Simulation summary

We ran HSE on a vanadium interstitial in zinc blende Si0.5Ge0.5 (an ordered alloy, charge +2, spin 3/2, about Td symmetry, nucleus: V with 4 Si at 2.51 Å and 6 Ge at 2.81 to 2.82 Å, part of the defect and with the most spin) (remark: not checked against measurements) and found that its ⁵¹V quadrupolar coupling constant is 0.00 MHz.